La8As4PSe3 (space group R-3m, #166) was studied in r2SCAN+rVV10, where its interband ε_2 at 3 eV equals 6.0 and its interband ε_2 at 5 eV equals 7.7.
Hf4ZrRu5 (space group P4/mmm, #123) was studied in r²SCAN, where its interband ε_2 at 3 eV equals 18 and its interband ε_2 at 5 eV equals 16.